Computed values

| compound | symmetry | functional | result |
|---|---|---|---|
| LiNdGeO4 | Pbcn | HSE06 hybrid DFT | high-frequency dielectric constant 3.54; index of refraction (n) 1.88; optical anisotropy Δn 0.012; reflectivity below the band gap 0.094; electronic dipole polarizability 9.02 Å³ per formula unit |
| Ca2MnZrO6 | P21/c | HSE06 hybrid DFT | high-frequency dielectric constant 4.97; index of refraction (n) 2.23; optical anisotropy Δn 0.019; reflectivity below the band gap 0.145; electronic dipole polarizability 15.8 Å³ per formula unit |
| Sr3Gd4O9 | R3 | HSE06 hybrid DFT | high-frequency dielectric constant 3.56; index of refraction (n) 1.89; optical anisotropy Δn 0.017; reflectivity below the band gap 0.094; electronic dipole polarizability 29.4 Å³ per formula unit |
| Sr2Ca2Bi2Se | I4/mmm | r2SCAN and r2SCAN+rVV10 | high-frequency dielectric constant 9.61; ionic contribution to the dielectric constant 31.7; index of refraction (n) 3.10; optical anisotropy Δn 0.122; reflectivity below the band gap 0.262; electronic dipole polarizability 43.8 Å³ per formula unit |